formula, system, functional, remark, barrier height from the separately adsorbed reactants [eV]
the reaction Rh(acac)(cod)* + O* → Rh(acac)* + cyclo[CH(O)CH2CH2CHCHCH2CH2CH]* on Rh(211), "acac: acetylacetonate, cod: 1,5-cyclooctadiene", r²SCAN+rVV10//rev-vdW-DF2, "the same calculation in rev-vdW-DF2 missed its lab check; the saddle is only one stage's, and another may be higher; a much lower path may exist; DFT didn't follow the whole path; the slab's lower magnetic state isn't used", 2.90
H abstraction from CH₃OH* by Me-amd* yielding CH₃O* and HMe-amd* on the (111) surface of iridium, "HMe-amd: N,N'-dimethylacetamidine, Me-amd: N,N'-dimethylacetamidinate", optB88-vdW//rev-vdW-DF2, the same calculation in rev-vdW-DF2 missed its lab check; the top lies below the separated reactants or products, 0.34
H₂_ads + Cl_ads -> HCl_ads + H_ads on TaSi₂(10-12) (Si-terminated), -, optB88-vdW//rev-vdW-DF2, the same calculation in rev-vdW-DF2 missed its lab check, 1.15
ZnF* + H* → Zn* + HF* on the Ru(0001) surface, -, optB88-vdW//rev-vdW-DF2, "the same calculation in rev-vdW-DF2 missed its lab check; the saddle is only one stage's, and another may be higher; DFT didn't follow the whole path", 1.06
surface reaction N₂H₄(ads) + Cl(ads) → NH₂NH(ads) + HCl(ads) on Ni(111), -, RPBE//rev-vdW-DF2, "probably too high; only an estimate, as no saddle converged", 1.39
reaction Ti(N(CH3)2)2Cl2* + H* → Ti(N(CH3)2)2Cl* + HCl* on Al-terminated γ-TiAl(110), -, rev-vdW-DF2, this method missed its lab check, 2.37
the reaction Mo(C6H6)* + O* → Mo(cyclo[CCHCHCHCHCH])* + OH* on Mo(111), -, rev-vdW-DF2, this method missed its lab check, 1.30
surface reaction (CH₃)₃CNH₂(ads) + O(ads) → CH₃C(CH₂)(CH₃)NH₂(ads) + OH(ads) on W(110), -, optB88-vdW//rev-vdW-DF2, the same calculation in rev-vdW-DF2 missed its lab check, 1.53
reaction TaCl* + H* → Ta* + HCl* on Al-terminated Al₃Ta(110), -, rev-vdW-DF2, this method missed its lab check; a lower minimum lies just before the saddle; the top lies below the separated reactants or products, 2.03
surface reaction CH₃CH₂OH(ads) + I(ads) → CH₃CH₂O(ads) + HI(ads) on Cu(111), -, RPBE//rev-vdW-DF2, "only an estimate, as no saddle converged", 1.81
H₂O* + Cl* → HCl* + OH* on the Si-terminated (10-11) surface of hexagonal MoSi₂, -, r²SCAN+rVV10//rev-vdW-DF2, the same calculation in rev-vdW-DF2 missed its lab check, 0.53
the reaction PtF* + H* → Pt* + HF* on Si-terminated PtSi(011) (axes b < a < c), -, optB88-vdW//rev-vdW-DF2, the same calculation in rev-vdW-DF2 missed its lab check, 1.31
surface reaction CHCHCO(ads) + O(ads) → CCHCO(ads) + OH(ads) on Co(0001), -, rev-vdW-DF2, this method missed its lab check, 1.23
TiHF₃* + H* -> TiF₃* + H₂* step on the Al-terminated Al₃Ti(110) slab, -, optB88-vdW//rev-vdW-DF2, "the same calculation in rev-vdW-DF2 missed its lab check; the saddle is only one stage's, and another may be higher; DFT didn't follow the whole path", 0.88
surface step AlH₃* + ScBr₃* → AlH₃Br* + ScBr₂* on the Al/Sc-terminated (111) face of Al₃Sc, -, optB88-vdW//rev-vdW-DF2, "the same calculation in rev-vdW-DF2 missed its lab check; the saddle is only one stage's, and another may be higher; DFT didn't follow the whole path; the top lies below the separated reactants or products", 0.57
MoO(OH)Br₂* + H* -> MoOBr₂* + H₂O* step on the Si-terminated Mo₃Si(110) slab, -, RPBE//rev-vdW-DF2, -, 1.34